1. Sc8In2AlGa (Imm2), +1.5% biaxial strain in the (100) plane: PET-OMat-S (machine-learned potential) mean atomic volume 22.6 Å^3/atom
2. RhPdAs (P-62m), -2% uniaxial strain along [0001]: r2SCAN meta-GGA cell parameter a 6.494 Å, unit-cell parameter c 3.648 Å, mass per unit volume 10.63 g/cc, avg. NN distance r_NN 2.478 Å, shortest bond length from As to its first coordination sphere 2.418 Å, first-shell As bond distance (max.) 2.702 Å
3. LuScCu2O2Se2 (P4mm), at 5 GPa: DFT (PBEsol) mean atomic volume 14.2 Å^3/atom
4. ordered WS1.5Se0.5 (R3m), R3m order with 15% unlike pairs: PET-OMAD-S+D3(BJ) (machine-learned potential) mean atomic volume 17.0 Å^3/atom
5. PbSn2ZnTe4 (Pmm2): DFT (PBEsol) mean atomic volume 29.9 Å^3/atom
6. ordered In0.5Ga0.5Bi (I-42d): DFT (PBEsol) mean atomic volume 34.5 Å^3/atom
7. Sc5Co4In (P4/mmm): r2SCAN meta-GGA mean atomic volume 17.0 Å^3/atom
8. Sr2CdZnO2Se2 (P3m1): DFT (PBEsol) c13 39.94 GPa, c33 78.68 GPa, c44 27.04 GPa, Poisson's ratio from the Hill-averaged bulk and shear moduli 0.306, polycrystalline longitudinal elastic wave velocity v_l 4.232 km s⁻¹, shear sound speed (polycrystalline) 2.237 km s⁻¹